Simulation summary

bare zinc-blende ZnS(110), Mo atom (bonded to 2 O and 2 Cl, and to S of the surface) of intact adsorbed MoO2Cl2, at a coverage of 0.82/nm² by PBEsol ΔSCF on r2SCAN+rVV10 geometries (remark: not checked against measurements; less sure, as electrons probably drifted into a level that the hole pulls down; less sure for a transition metal in a compound) -> Mo 3d5/2 core-level shift relative to Mo bonded to 2 O and 2 Cl in gas-phase MoO2Cl2 -2.31 eV